Relaxed structures from a DFT study of these cases:
- N on Si's site with added H near the interface of SiO2 on Si0.75Ge0.25(001) strained to Si
- N on Si's site near the interface of SiO2 on Si0.75Ge0.25(001) strained to Si

They can include metastable forms and reference structures, such as a clean host or a free molecule. Learned potentials proposed many of the starting structures, and made any amorphous part.

A periodic cell (Ge20H7NO69Si112, charge -2), relaxed in r2SCAN:
209
Lattice="10.8886 0 0 0 10.8886 0 0.5327 0.1803 30.2467" pbc="T T T"
O 2.863 8.198 0.128
O 8.376 2.71 0.241
Si 1.712 7.111 0.622
Si 1.35 1.292 0.738
Si 4.468 4.124 0.672
Si 3.976 9.314 0.654
Si 7.302 1.576 0.794
Si 7.527 7.379 0.795
Si 9.2 9.106 0.774
Si 9.488 3.767 0.869
Si 2.869 5.416 1.857
Si 5.633 8.205 1.945
Si 2.876 0.026 1.993
Si 8.391 5.515 1.995
Si 0.147 8.204 1.989
Si 5.742 2.776 2.083
Si 8.342 10.844 2.108
Si 0.095 2.594 2.194
Si 4.271 1.399 3.334
Si 1.572 4.049 3.317
Si 4.26 6.782 3.264
Si 7.075 4.145 3.422
Si 9.77 6.797 3.401
Si 1.532 9.537 3.367
Si 6.914 9.534 3.418
Si 9.659 1.27 3.537
Si 2.936 2.747 4.707
Ge 5.587 5.438 4.744
Si 2.932 8.155 4.655
Si 8.359 8.173 4.699
Si 8.368 2.746 4.789
Ge 0.206 5.372 4.77
Ge 0.17 10.802 4.849
Ge 5.559 10.888 4.794
Ge 1.619 6.801 6.142
Ge 7.015 6.829 6.15
Si 4.206 9.472 6.148
Ge 1.585 1.376 6.154
Ge 6.994 1.392 6.184
Si 9.732 4.013 6.199
Si 4.255 4.056 6.153
Si 9.661 9.445 6.194
Si 5.595 2.735 7.544
Si 8.369 5.391 7.507
Si 0.165 8.111 7.512
Si 5.597 8.172 7.523
Si 2.894 10.834 7.526
Si 8.348 10.848 7.539
Si 0.18 2.672 7.574
Si 2.958 5.405 7.552
Si 9.697 1.297 8.93
Si 4.231 1.354 8.854
Si 1.587 4.024 8.875
Si 7.029 4.04 8.879
Si 4.305 6.793 8.925
Si 9.701 6.761 8.867
Si 1.537 9.454 8.867
Si 6.964 9.515 8.888
Ge 11.063 5.353 10.229
Si 8.338 8.136 10.179
Si 2.913 8.156 10.241
Si 2.934 2.693 10.255
Si 8.353 2.688 10.256
Ge 5.705 5.404 10.31
Ge 11.02 10.717 10.321
Ge 5.55 10.881 10.262
Ge 1.572 1.287 11.63
Si 4.305 4.027 11.646
Si 9.708 4.005 11.649
Ge 1.572 6.762 11.632
Ge 6.946 1.379 11.692
Si 9.62 9.298 11.723
Si 4.19 9.522 11.668
Ge 7.139 6.819 11.755
Si 11.067 2.637 12.97
Si 2.987 5.38 12.985
Si 5.597 8.201 12.966
Si 8.248 10.743 12.97
Si 5.618 2.806 13.135
Si 8.693 5.521 13.119
Si 10.855 7.767 13.064
Si 2.834 10.806 13.11
N 10.045 6.399 13.917
Si 9.586 1.271 14.204
Si 1.625 3.98 14.267
Si 4.262 6.886 14.322
Si 1.275 9.341 14.297
Si 7.096 4.261 14.445
Si 6.838 9.538 14.421
Si 4.186 1.419 14.507
Ge 11.055 5.476 15.351
H 8.996 7.38 15.532
Si 8.348 2.673 15.621
Si 2.809 8.216 15.628
Si 10.804 10.738 15.588
Ge 5.74 5.754 15.823
Si 3.022 2.951 15.893
Ge 5.56 10.946 15.893
Si 8.037 8.383 16.041
O 0.955 0.909 16.305
Si 10.051 3.777 16.75
Si 1.683 6.645 16.891
Si 4.11 4.643 17.016
Si 7.239 1.274 17.126
Si 3.888 9.682 17.071
Si 9.295 9.896 17.178
Si 0.737 2.116 17.362
O 2.284 2.623 17.392
O 2.814 5.585 17.452
Ge 6.721 7.219 17.587
H 2.921 10.621 17.702
O 8.348 0.232 17.76
H 9.604 4.306 18.055
O 0.903 7.219 18.209
O 6.632 2.155 18.363
O 4.865 4.155 18.393
O 9.917 9.104 18.488
O 11.074 1.434 18.733
Si 5.163 8.606 18.658
Si 6.185 3.527 19.081
Si 10.545 7.732 19.087
O 7.453 4.548 19.167
O 9.465 6.516 19.174
Si 7.893 6.112 19.388
O 5.841 9.865 19.506
O 4.549 7.618 19.832
Si 10.847 1.315 20.318
O 5.745 3.174 20.587
O 11.083 8.149 20.565
O 9.269 1.227 20.731
O 0.646 10.819 20.852
O 4.604 0.827 21.049
O 0.598 2.639 20.964
O 7.686 6.399 20.994
Si 5.587 10.438 20.997
O 3.186 2.992 21.287
Si 4.478 7.729 21.444
Si 4.659 2.389 21.472
Si 10.92 9.459 21.502
O 7.001 10.914 21.598
O 1.537 5.005 21.681
Si 8.569 0.251 21.828
Si 1.717 3.382 21.844
O 9.332 9.711 21.762
O 2.967 7.333 21.851
O 4.888 9.247 21.863
O 5.46 6.712 22.225
Si 6.966 6.162 22.425
Si 2.263 6.103 22.622
O 6.963 4.593 22.856
O 0.767 9.19 22.912
O 5.185 2.568 22.995
O 8.756 0.901 23.291
O 1.464 2.874 23.354
O 3.416 5.268 23.392
O 7.658 6.999 23.63
O 1.247 6.72 23.71
Si 6.199 3.527 23.818
H 1.94 3.272 24.092
Si 0.62 8.149 24.14
O 9.959 7.899 24.445
O 7.222 2.573 24.624
Si 8.099 1.213 24.728
O 5.345 4.386 24.893
Si 3.918 5.133 24.913
Si 8.572 7.277 24.941
O 7.178 10.827 25.171
O 1.349 8.739 25.435
O 2.768 4.203 25.579
O 4.056 6.595 25.569
O 9.326 1.476 25.745
O 8.809 5.875 25.731
O 7.927 8.384 25.936
O 5.418 8.869 25.988
H 2.868 10.643 26.086
Si 6.87 9.589 26.189
O 0.771 2.704 26.417
Si 2.134 9.498 26.633
Si 4.522 7.69 26.675
Si 10.155 2.268 26.885
Si 2.046 3.581 26.889
O 9.362 3.655 27.193
Si 8.997 5.24 27.218
O 3.196 8.418 27.255
O 3.131 2.637 27.618
O 5.288 4.189 27.653
O 1.067 10.024 27.722
O 6.944 10.218 27.676
O 1.637 4.819 27.823
O 5.368 6.866 27.79
O 10.201 6.061 27.949
O 5.399 1.477 27.972
O 7.596 5.424 27.989
O 10.325 1.224 28.112
Si 4.595 2.847 28.277
Si 6.025 5.48 28.34
Si 6.173 0.27 28.756
Si 0.599 5.56 28.822
Si 11.042 10.816 28.806
O 9.969 9.78 29.433
O 1.413 6.757 29.529
O 5.117 10.227 29.548
H 7.778 7.301 29.607
O 7.245 0.977 29.718
O 4.485 3.137 29.858
O 10.94 4.464 29.856
O 5.821 5.374 29.942
O 1.05 0.404 30.047
H 2.426 2.455 30.044

A periodic cell (Ge20H7NO69Si112, charge -2), relaxed in r2SCAN:
209
Lattice="10.8886 0 0 0 10.8886 0 0.5327 0.1803 30.2467" pbc="T T T"
O 2.816 8.226 0.135
O 8.325 2.739 0.235
Si 1.665 7.13 0.61
Si 3.941 9.337 0.645
Si 1.299 1.319 0.727
Si 4.406 4.127 0.653
Si 7.258 1.592 0.776
Si 7.464 7.417 0.79
Si 9.155 9.132 0.774
Si 9.438 3.801 0.853
Si 2.814 5.438 1.853
Si 2.836 0.067 1.979
Si 8.337 5.558 1.977
Si 0.099 8.228 1.985
Si 5.576 8.232 1.963
Si 5.69 2.796 2.072
Si 8.294 10.88 2.111
Si 0.038 2.625 2.189
Si 4.209 1.441 3.341
Si 1.5 4.094 3.325
Si 4.192 6.811 3.274
Si 7.012 4.192 3.406
Si 9.691 6.853 3.4
Si 1.474 9.583 3.356
Si 6.848 9.584 3.425
Si 9.599 1.316 3.545
Si 2.869 2.796 4.724
Si 2.861 8.201 4.664
Si 8.287 8.232 4.73
Ge 5.494 0.051 4.805
Si 8.303 2.803 4.795
Ge 0.128 5.444 4.771
Ge 5.53 5.482 4.753
Ge 0.117 10.854 4.853
Ge 1.502 1.438 6.174
Ge 6.909 1.466 6.185
Si 4.183 4.121 6.171
Si 9.64 4.11 6.205
Ge 1.517 6.879 6.152
Ge 6.922 6.895 6.173
Si 4.127 9.532 6.158
Si 9.585 9.538 6.218
Si 2.867 5.483 7.541
Si 8.278 5.477 7.539
Si 10.963 8.195 7.542
Si 8.276 0.084 7.567
Si 5.521 2.793 7.575
Si 10.994 2.775 7.574
Si 5.496 8.231 7.556
Si 2.821 10.903 7.55
Si 4.155 1.414 8.895
Si 1.538 4.093 8.889
Si 6.918 4.138 8.923
Si 9.617 6.841 8.903
Si 4.138 6.88 8.946
Si 1.436 9.555 8.904
Si 6.879 9.605 8.883
Si 9.598 1.481 8.969
Ge 11.024 5.446 10.228
Si 8.246 8.239 10.202
Ge 5.491 0.06 10.297
Si 2.858 2.756 10.308
Ge 5.5 5.456 10.31
Si 2.755 8.225 10.326
Ge 10.955 10.932 10.296
Si 8.275 2.888 10.385
Ge 6.889 6.921 11.645
Si 9.544 9.553 11.622
Ge 1.466 1.424 11.732
Ge 6.856 1.486 11.722
Si 4.088 9.601 11.692
Si 4.159 4.097 11.755
Si 9.7 4.257 11.773
Ge 1.39 6.824 11.774
Si 8.621 6.005 12.964
Si 5.466 8.259 12.998
Si 8.18 10.874 12.981
Si 11.006 2.813 13.117
Si 2.818 5.422 13.129
Si 10.641 8.081 13.071
Si 5.465 2.771 13.206
Si 2.734 10.85 13.158
H 7.853 4.911 13.942
N 9.26 7.327 13.957
Si 9.587 1.312 14.261
Si 4.221 6.865 14.38
Si 1.313 9.284 14.351
Si 6.855 9.513 14.388
Si 4.107 1.371 14.578
Si 1.464 4.126 14.562
Si 6.795 3.935 14.803
Si 8.442 8.1 15.404
Si 10.892 10.734 15.562
Si 8.398 2.563 15.841
Si 2.72 8.025 15.764
Ge 10.905 5.5 15.909
Ge 5.708 5.739 15.899
Ge 5.533 10.858 15.9
Si 3.003 2.956 15.962
O 1.118 0.789 16.306
Si 9.445 9.589 16.95
Si 10.151 3.555 17.062
Si 4.209 4.536 17.142
Si 3.951 9.491 17.082
Si 7.301 0.995 17.168
Si 1.791 6.365 17.22
Si 0.843 1.911 17.446
Ge 7.113 7.147 17.353
O 2.352 2.528 17.473
O 8.287 10.613 17.557
O 3.069 5.504 17.825
H 3.09 10.384 17.913
O 5.074 3.793 18.313
O 10.002 8.782 18.274
O 6.88 1.836 18.526
H 9.743 3.763 18.472
Si 5.458 8.493 18.526
O 1.185 7.116 18.555
O 0.385 1.095 18.78
Si 6.385 3.277 19.086
O 7.579 4.381 19.098
Si 10.654 7.572 19.141
O 9.641 6.298 19.221
Si 8.046 5.939 19.313
O 5.973 9.821 19.395
O 4.926 7.453 19.713
Si 10.954 1.194 20.346
O 5.907 3.063 20.611
O 10.975 8.13 20.637
O 9.357 1.153 20.698
O 0.705 2.564 20.89
O 7.747 6.243 20.914
Si 5.659 10.38 20.881
O 4.662 0.761 20.977
O 0.709 10.748 21.016
O 3.301 2.955 21.227
Si 4.635 7.625 21.298
Si 4.755 2.311 21.443
O 7.044 10.881 21.532
O 1.621 4.936 21.616
O 3.102 7.212 21.633
Si 10.911 9.407 21.61
O 4.951 9.168 21.705
Si 8.594 0.251 21.818
Si 1.819 3.318 21.771
O 9.34 9.707 21.897
O 5.568 6.669 22.205
Si 7.058 6.076 22.369
Si 2.385 6.053 22.501
O 7.006 4.527 22.87
O 5.236 2.49 22.988
O 0.771 9.121 23.005
O 8.72 0.993 23.244
O 1.569 2.801 23.283
O 3.518 5.234 23.321
O 1.41 6.683 23.622
O 7.781 6.932 23.551
Si 6.215 3.479 23.826
H 2.003 3.237 24.023
Si 0.702 8.022 24.176
O 10.076 7.662 24.528
Si 8.114 1.213 24.715
O 7.215 2.558 24.698
O 5.343 4.334 24.891
Si 3.942 5.124 24.866
Si 8.604 7.188 24.921
O 7.228 10.798 25.144
O 2.75 4.246 25.54
O 4.089 6.582 25.533
O 1.408 8.595 25.494
O 9.366 1.449 25.712
O 8.692 5.791 25.752
O 7.977 8.36 25.864
O 5.465 8.838 25.948
H 2.844 10.589 26.086
Si 6.915 9.557 26.15
O 0.78 2.719 26.388
Si 4.574 7.662 26.643
Si 2.163 9.424 26.661
Si 10.18 2.242 26.859
Si 2.057 3.596 26.852
O 9.361 3.603 27.208
Si 8.982 5.185 27.229
O 3.274 8.391 27.279
O 3.15 2.642 27.555
O 6.952 10.193 27.648
O 5.328 4.16 27.652
O 5.438 6.835 27.744
O 1.657 4.8 27.839
O 1.094 9.942 27.761
O 10.214 6.031 27.886
O 5.389 1.453 27.968
O 10.371 1.185 28.073
O 7.634 5.366 28.093
Si 4.596 2.833 28.254
Si 6.047 5.453 28.347
Si 6.177 0.243 28.73
Si 0.592 5.555 28.798
Si 11.055 10.78 28.799
O 9.945 9.784 29.433
O 1.382 6.768 29.512
O 5.123 10.205 29.537
H 7.695 7.366 29.602
O 7.238 0.963 29.703
O 4.44 3.137 29.835
O 10.902 4.486 29.846
O 5.764 5.384 29.941
H 2.349 2.485 30.019
O 1.035 0.389 30.055

A periodic cell (Ge20H7NO69Si112, charge -2), relaxed in r2SCAN:
209
Lattice="10.8886 0 0 0 10.8886 0 0.5327 0.1803 30.2467" pbc="T T T"
O 2.812 8.204 0.118
O 8.328 2.716 0.219
Si 4.398 4.13 0.636
Si 1.652 7.113 0.574
Si 3.931 9.327 0.61
Si 1.276 1.295 0.699
Si 7.248 1.578 0.747
Si 7.449 7.391 0.736
Si 9.139 9.115 0.727
Si 9.438 3.788 0.819
Si 2.805 5.429 1.832
Si 2.823 0.049 1.948
Si 8.319 5.535 1.94
Si 0.094 8.216 1.941
Si 5.577 8.215 1.921
Si 5.685 2.783 2.038
Si 8.289 10.861 2.075
Si 0.043 2.622 2.163
Si 4.203 6.788 3.244
Si 4.215 1.413 3.301
Si 1.499 4.083 3.305
Si 9.7 6.816 3.345
Si 1.468 9.562 3.322
Si 7.005 4.164 3.379
Si 6.85 9.562 3.387
Si 9.612 1.288 3.504
Si 2.866 8.182 4.636
Si 2.88 2.769 4.688
Ge 0.134 5.427 4.737
Ge 5.54 5.46 4.726
Si 8.302 8.195 4.68
Ge 5.508 0.035 4.768
Si 8.314 2.77 4.764
Ge 0.127 10.829 4.823
Ge 1.53 1.402 6.13
Si 4.198 4.083 6.133
Ge 1.53 6.844 6.113
Ge 6.96 6.851 6.125
Si 4.153 9.512 6.118
Ge 6.93 1.424 6.156
Si 9.667 4.075 6.162
Si 9.61 9.48 6.168
Si 0.141 2.742 7.528
Si 5.55 2.766 7.54
Si 2.871 5.449 7.508
Si 8.31 5.44 7.515
Si 5.552 8.209 7.492
Si 11.001 8.163 7.524
Si 2.852 10.883 7.522
Si 8.293 10.894 7.515
Si 4.192 1.389 8.873
Si 9.647 1.383 8.866
Si 1.536 4.066 8.877
Si 6.947 4.092 8.892
Si 4.211 6.84 8.853
Si 9.656 6.799 8.883
Si 1.481 9.529 8.875
Si 6.909 9.556 8.868
Ge 11.038 5.396 10.248
Si 2.878 8.202 10.23
Si 8.272 8.189 10.193
Si 2.897 2.74 10.289
Si 8.316 2.737 10.256
Ge 5.544 5.451 10.258
Ge 5.53 10.923 10.283
Ge 10.999 10.898 10.266
Ge 1.564 6.802 11.629
Si 9.605 9.501 11.59
Ge 1.535 1.374 11.7
Ge 6.922 1.43 11.706
Si 9.677 4.038 11.655
Si 4.236 4.08 11.714
Ge 6.95 6.832 11.651
Si 4.157 9.563 11.68
Si 8.556 5.644 12.95
Si 10.777 7.929 12.864
Si 5.551 8.229 12.989
Si 8.252 10.825 12.989
Si 11.06 2.752 13.067
Si 2.89 5.421 13.085
Si 2.8 10.836 13.15
Si 5.646 2.867 13.172
N 9.649 6.821 13.357
Si 9.625 1.305 14.263
Si 1.285 9.263 14.288
Si 4.251 6.893 14.376
Si 6.86 9.547 14.419
Si 4.209 1.452 14.531
Si 1.485 4.139 14.5
Si 7.198 4.296 14.474
H 8.955 7.285 15.385
Si 10.879 10.698 15.568
Si 8.461 2.709 15.738
Si 2.73 8.094 15.72
Ge 10.927 5.525 15.832
Ge 5.796 5.741 15.82
Si 3.03 2.989 15.915
Ge 5.58 10.95 15.907
Si 8.1 8.319 15.981
O 1.116 0.768 16.289
Si 10.223 3.586 17.035
Si 3.901 9.62 17.036
Si 7.341 1.209 17.147
Si 4.239 4.599 17.072
Si 1.789 6.427 17.149
Si 9.399 9.79 17.144
Si 0.878 1.907 17.423
O 2.395 2.515 17.413
Ge 6.804 7.193 17.585
O 8.425 0.107 17.721
O 3.124 5.62 17.717
H 3.002 10.551 17.77
O 5.054 3.972 18.344
H 9.735 3.815 18.42
O 10.05 9 18.445
O 6.831 2.019 18.479
O 1.137 7.167 18.482
Si 5.205 8.566 18.616
O 0.466 1.108 18.79
Si 6.351 3.421 19.108
O 7.573 4.494 19.181
O 9.572 6.454 19.196
Si 10.661 7.671 19.157
Si 7.995 6.064 19.373
O 5.854 9.845 19.466
O 4.572 7.601 19.803
Si 10.974 1.201 20.341
O 5.864 3.13 20.619
O 9.373 1.143 20.682
O 11.05 8.124 20.678
O 0.674 2.592 20.9
O 7.737 6.37 20.98
Si 5.626 10.414 20.957
O 0.732 10.769 21.049
O 4.65 0.808 21.054
O 3.267 3 21.229
Si 4.502 7.714 21.406
Si 4.725 2.372 21.457
O 7.054 10.886 21.535
O 1.584 4.978 21.632
Si 10.944 9.417 21.631
Si 8.609 0.248 21.802
Si 1.784 3.354 21.773
O 2.991 7.329 21.845
O 4.938 9.223 21.839
O 9.365 9.708 21.897
O 5.476 6.676 22.176
Si 6.982 6.143 22.387
Si 2.299 6.073 22.58
O 6.986 4.585 22.865
O 5.196 2.566 23.004
O 0.783 9.122 23.044
O 8.724 0.997 23.232
O 1.538 2.837 23.287
O 3.459 5.243 23.352
O 7.632 7.001 23.611
O 1.288 6.629 23.712
Si 6.206 3.531 23.821
H 2.016 3.247 24.014
Si 0.629 8.019 24.202
O 9.972 7.734 24.48
Si 8.089 1.226 24.686
O 7.208 2.584 24.668
O 5.354 4.396 24.9
Si 3.925 5.133 24.881
Si 8.531 7.228 24.929
O 7.188 10.816 25.114
O 2.766 4.209 25.549
O 4.032 6.595 25.552
O 1.306 8.552 25.555
O 9.322 1.446 25.714
O 8.671 5.82 25.738
O 7.935 8.381 25.912
O 5.423 8.859 25.931
H 2.773 10.569 26.003
Si 6.871 9.584 26.129
O 0.748 2.709 26.37
Si 4.536 7.686 26.638
Si 2.113 9.427 26.645
Si 10.144 2.247 26.843
Si 2.023 3.584 26.837
O 9.338 3.618 27.186
Si 8.944 5.196 27.207
O 3.244 8.426 27.279
O 3.091 2.631 27.583
O 5.253 4.184 27.643
O 6.914 10.224 27.623
O 5.404 6.862 27.741
O 1.612 4.813 27.789
O 1.089 9.988 27.766
O 10.161 6.042 27.896
O 5.355 1.476 27.954
O 10.334 1.205 28.074
O 7.584 5.355 28.058
Si 4.547 2.845 28.249
Si 6.002 5.467 28.323
Si 6.142 0.263 28.704
Si 0.562 5.556 28.766
Si 11.01 10.791 28.785
O 9.903 9.767 29.386
O 1.364 6.762 29.48
H 7.699 7.347 29.544
O 5.094 10.215 29.508
O 7.213 0.965 29.677
O 4.411 3.139 29.833
O 10.904 4.472 29.819
O 5.742 5.393 29.923
H 2.33 2.42 29.955
O 0.945 0.373 30.084

A periodic cell (Ge20H7NO69Si112, charge -1, net moment 1 μB), relaxed in r2SCAN:
209
Lattice="10.8886 0 0 0 10.8886 0 0.5327 0.1803 30.2467" pbc="T T T"
O 8.309 2.733 0.249
O 2.798 8.22 0.156
Si 4.39 4.123 0.632
Si 1.643 7.119 0.599
Si 3.928 9.338 0.632
Si 1.274 1.306 0.708
Si 7.237 1.581 0.762
Si 9.424 3.805 0.84
Si 7.438 7.41 0.767
Si 9.136 9.129 0.753
Si 2.799 5.432 1.846
Si 2.816 0.068 1.972
Si 8.306 5.556 1.975
Si 0.081 8.225 1.975
Si 5.565 8.229 1.957
Si 5.667 2.787 2.057
Si 8.277 10.875 2.103
Si 10.916 2.629 2.178
Si 4.192 1.435 3.34
Si 1.478 4.099 3.327
Si 4.182 6.8 3.268
Si 1.451 9.585 3.348
Si 6.979 4.183 3.398
Si 9.672 6.847 3.396
Si 6.83 9.586 3.422
Si 9.59 1.312 3.53
Si 2.852 2.794 4.731
Si 2.846 8.202 4.663
Si 8.267 8.233 4.742
Ge 5.487 0.057 4.808
Si 8.289 2.797 4.789
Ge 0.118 5.449 4.771
Ge 5.515 5.477 4.754
Ge 0.104 10.855 4.85
Ge 1.509 6.875 6.15
Ge 1.487 1.431 6.174
Ge 6.901 1.463 6.189
Si 4.171 4.118 6.176
Si 9.633 4.107 6.194
Ge 6.902 6.883 6.171
Si 4.122 9.535 6.154
Si 9.579 9.541 6.22
Si 8.27 5.476 7.542
Si 10.972 8.204 7.548
Si 8.265 0.083 7.579
Si 5.522 2.798 7.582
Si 10.986 2.778 7.577
Si 2.85 5.487 7.56
Si 5.49 8.232 7.562
Si 2.818 10.908 7.554
Si 4.157 1.414 8.902
Si 1.511 4.097 8.912
Si 6.914 4.141 8.935
Si 9.622 6.84 8.896
Si 1.438 9.564 8.915
Si 6.875 9.599 8.888
Si 9.592 1.484 8.974
Si 4.141 6.874 8.97
Si 8.254 8.237 10.203
Ge 10.966 0.062 10.296
Si 2.859 2.761 10.319
Ge 11.007 5.449 10.259
Ge 5.524 5.47 10.335
Si 2.753 8.23 10.349
Ge 5.495 10.947 10.303
Si 8.278 2.89 10.395
Si 9.562 9.563 11.612
Ge 1.475 1.426 11.742
Ge 6.86 1.481 11.723
Ge 6.93 6.914 11.676
Si 4.101 9.601 11.705
Si 4.171 4.1 11.759
Si 9.678 4.254 11.808
Ge 1.386 6.825 11.787
Si 5.496 8.264 13.002
Si 8.192 10.877 12.982
Si 11.018 2.816 13.128
Si 2.824 5.43 13.138
Si 8.597 5.99 13.1
Si 10.683 8.129 13.081
Si 5.472 2.757 13.209
Si 2.747 10.857 13.169
N 9.309 7.379 13.951
H 7.906 5.088 14.126
Si 9.607 1.302 14.266
Si 4.247 6.865 14.381
Si 1.35 9.302 14.368
Si 6.875 9.521 14.397
Si 4.116 1.37 14.579
Si 1.476 4.128 14.577
Si 6.707 3.814 14.908
Si 8.479 8.124 15.405
Si 10.916 10.736 15.579
Si 8.429 2.55 15.847
Si 2.749 8.024 15.769
Ge 10.918 5.509 15.914
Ge 5.725 5.731 15.901
Ge 5.554 10.872 15.902
Si 3.023 2.96 15.973
O 1.137 0.814 16.293
Si 9.47 9.598 16.975
Si 10.171 3.562 17.067
Si 3.981 9.494 17.078
Si 7.329 0.996 17.178
Si 4.22 4.545 17.156
Si 1.805 6.372 17.227
Ge 7.151 7.138 17.336
Si 0.863 1.918 17.453
O 2.373 2.531 17.481
O 8.301 10.607 17.574
O 3.073 5.506 17.835
H 3.117 10.381 17.911
O 5.084 3.805 18.326
O 10.017 8.781 18.29
O 6.888 1.84 18.523
H 9.753 3.77 18.472
Si 5.493 8.494 18.515
O 1.202 7.13 18.556
O 0.392 1.083 18.769
Si 6.397 3.28 19.09
O 7.596 4.38 19.089
O 9.665 6.294 19.224
Si 10.673 7.573 19.157
Si 8.071 5.932 19.312
O 5.997 9.825 19.38
O 4.963 7.446 19.692
Si 10.962 1.192 20.338
O 5.924 3.064 20.614
O 9.365 1.156 20.691
O 10.993 8.126 20.652
O 0.716 2.568 20.863
O 7.759 6.238 20.906
Si 5.669 10.384 20.866
O 4.671 0.763 20.958
O 0.716 10.749 21.014
O 3.311 2.959 21.209
Si 4.651 7.622 21.276
Si 4.762 2.311 21.434
O 7.049 10.887 21.524
O 1.628 4.94 21.596
O 3.116 7.208 21.602
Si 10.917 9.413 21.615
Si 1.827 3.321 21.749
O 4.958 9.167 21.68
Si 8.599 0.255 21.809
O 9.343 9.709 21.886
O 5.577 6.669 22.191
Si 7.064 6.073 22.36
Si 2.393 6.058 22.477
O 7.007 4.527 22.868
O 5.234 2.489 22.983
O 0.763 9.136 23.02
O 8.723 0.993 23.238
O 1.569 2.802 23.259
O 3.521 5.239 23.307
O 7.788 6.933 23.54
O 1.422 6.694 23.599
Si 6.211 3.478 23.819
H 2.003 3.237 23.999
Si 0.704 8.018 24.173
O 10.084 7.639 24.535
Si 8.107 1.211 24.704
O 7.211 2.557 24.694
O 5.337 4.332 24.886
Si 3.937 5.123 24.852
Si 8.604 7.183 24.912
O 7.219 10.797 25.134
O 2.741 4.247 25.528
O 4.077 6.578 25.531
O 1.407 8.581 25.5
O 9.352 1.44 25.714
O 8.671 5.786 25.749
O 7.977 8.359 25.854
O 5.461 8.831 25.935
Si 6.91 9.552 26.131
H 2.829 10.591 26.089
O 0.768 2.716 26.376
Si 4.568 7.659 26.632
Si 2.158 9.418 26.659
Si 10.17 2.238 26.849
Si 2.046 3.594 26.832
O 9.354 3.599 27.211
Si 8.966 5.178 27.22
O 3.276 8.395 27.283
O 3.135 2.639 27.545
O 5.318 4.156 27.648
O 6.939 10.184 27.637
O 5.432 6.835 27.739
O 1.644 4.792 27.832
O 1.092 9.93 27.77
O 10.196 6.03 27.881
O 5.373 1.448 27.963
O 10.369 1.185 28.071
O 7.625 5.356 28.1
Si 4.58 2.829 28.239
Si 6.036 5.451 28.334
Si 6.164 0.236 28.71
Si 0.578 5.551 28.779
Si 11.038 10.771 28.786
O 9.92 9.775 29.418
O 1.365 6.764 29.504
O 5.112 10.201 29.531
H 7.679 7.362 29.579
O 7.225 0.951 29.693
O 4.418 3.132 29.825
O 10.889 4.492 29.844
O 5.746 5.386 29.933
H 2.327 2.456 29.986
O 0.992 0.366 30.072
